interstitial H in amorphous Sn-Zn oxide (Sn:Zn = 1:2), Fermi level at the conduction band minimum, against ½H2; DD-PBE0 (remark: a learned potential made the glass; the activation energy is too high, to judge by measurements on In-Ga-Zn oxides); sample-to-sample standard deviation of the sum of the lowest formation energy and the long-range migration barrier, charge state +1: 0.15 eV